[r²SCAN+U] USrKBr6 (P-31c): energy offset ΔE to the next same-spin valence band = 0.00 eV, energy separation between the spin-up and spin-down valence-band maxima = 2.47 eV
[r2SCAN meta-GGA] HfTi2Ru (Immm): Hf 5d partial density of states at the Fermi level per eV per Hf atom = 0.71, Ti 3d partial density of states at the Fermi level per eV per Ti atom = 1.28, Ru 4d partial density of states at the Fermi level per eV per Ru atom = 0.19
[r2SCAN meta-GGA] Zn3Ni2La4 (C2/m): first-neighbor distance r(Ni–Zn) = 2.58 angstrom, nearest-neighbour Zn–Zn distance = 2.62 angstrom, first-neighbor distance r(La–Ni) = 2.76 angstrom
[r2SCAN meta-GGA] Ca3LaZn4 (P4/mmm): dip position in the reflection spectrum = 660 nm, reflectivity at the bottom of the spectral dip = 57 %
[r2SCAN meta-GGA] IrRhLu2 (Fm-3m): density of states at the Fermi energy = 0.30 per eV per atom
[r2SCAN meta-GGA] Bi2Na3SbS6 (C2/m): average Bader charge of Na = 0.86 e, average Bader charge of Bi = 1.38 e, average Bader charge of Sb = 1.30 e, average Bader charge of S = -1.11 e
[r2SCAN meta-GGA] Co5CaSi3 (Cmcm): volume = 13.7 Å³/atom
[r²SCAN+rVV10] GaBa2AsN (P21/m): real permittivity ε′ at 633 nm = 7.2, imaginary relative permittivity (2nk) at 633 nm = 4.4
[r2SCAN meta-GGA] Am2UN4 (Pbam): net magnetic moment μ = 1.71 μB/atom
[r²SCAN+rVV10] Pt3Cs2Po4 (Fmmm): electron effective mass m_e* along the a direction = 0.38 mₑ, c-axis electron effective mass = 0.51 mₑ, effective mass of electrons along the crystallographic b axis = 1.3 mₑ
[r2SCAN meta-GGA] Zn2Ag10La (Fmmm): 44 component of the elastic stiffness tensor in Voigt notation = 39.2 GPa, 55 component of the elastic stiffness tensor in Voigt notation = 18.0 GPa, 66 component of the elastic stiffness tensor in Voigt notation = 18.2 GPa
[r2SCAN meta-GGA] Ta12P7 (P-6): avg. Bader vol. (Ta) = 14.5 Å^3, avg. Bader vol. (P) = 17.2 Å^3
[r2SCAN meta-GGA] Ag4InGa3 (Imm2): CIELAB lightness L* = 91, a* = -1, CIELAB b* = 1, CIELAB chroma = 1
[r²SCAN+rVV10] C15H13ClI2N2O3 (P-1): avg. Bader vol. (C) = 9.8 Å^3, avg. Bader vol. (H) = 5.7 Å^3, avg. Bader vol. (O) = 16.1 Å^3, avg. Bader vol. (N) = 11.9 Å^3, avg. Bader vol. (I) = 45.1 Å^3, avg. Bader vol. (Cl) = 30.0 Å^3
[r²SCAN+rVV10] ZnF2 (Cmce): E_above_hull = 101 meV/atom, cohesive energy E_c = 3.67 eV per atom, calculated density = 4.81 g cm⁻³ [measured: ZnF2 (P42/mnm): cohesive energy 244.8 kcal/mol, or 3.539 eV per atom; ZnF2 (tetragonal, P42/mnm): density 4.84 g/cm³]
[r2SCAN meta-GGA] Ta4NbRu3 (P4/mmm): modulus of rigidity = 101 GPa, Young's modulus E = 267 GPa, lateral contraction ratio ν = 0.32, calculated density = 14.4 g cm⁻³, bulk modulus = 253 GPa, universal anisotropic index = 0.07